According to r²SCAN, Ba1 La1 Pt2 (R-3m, No. 166) has an absorption cross section per unit volume of a small sphere in water from 400 to 700 nm of 13 μm²/μm³ and an absorption cross section per unit volume of a small sphere in water from 700 to 1350 nm of 8.3 μm²/μm³.
At the r²SCAN level, EuNi6S8 (R-3) shows an unsigned quadrupole coupling constant (QCC) of Ni of 30.8 MHz and a highest-frequency Ni NQR line of 15.5 MHz.
At the r²SCAN level, Cs4 I2 O9 (P6_3/mmc, No. 194) shows an EFG tensor eigenvalue V_zz for I of 10.6 ×10²¹ V/m², an EFG asymmetry (I) of 0.00, an unsigned quadrupole coupling constant (QCC) of I of 176 MHz and a highest-frequency I NQR line of 52.9 MHz.
According to r²SCAN, EuCrOsO6 (P-31c) has a total magnetic moment per atom of 1.22 μ_B/atom.
According to r2SCAN+U, Ag2 Mn3 O8 (C2/m, No. 12) has a logarithmic derivative of the magnetic moment with respect to volume of 0.58 and a bulk modulus B of 133 GPa.
At the r2SCAN+rVV10 shifted to the HSE06 gap level, As1 S3 Te1 (P2_1/c, No. 14) shows a refractive index at 589 nm for light polarized along b of 3.07, an index of refraction at 589 nm for light polarized 27° from the c-axis of 3.24 and a real part of the refractive index at 589 nm with the electric field 29° off the a axis of 5.30.
According to r2SCAN+rVV10, Mg3 Mn1 Te4 (P-4m2, No. 115) has an electron effective mass m* of 2.00 m_0.
At the r2SCAN+rVV10 level, Br1 Rb1 Te2 Th1 (P2_1/m, No. 11) shows a Rb 4p orbital occupancy per atom of 6.0, an occupied Rb 4p band center relative to the valence band maximum of -10.56 eV, a Th 6d orbital occupancy per atom of 2.3, a Th 5f orbital occupancy per atom of 0.6, an occupied Th 5f band center relative to the valence band maximum of -0.95 eV and a Te 5s orbital occupancy per atom of 1.7.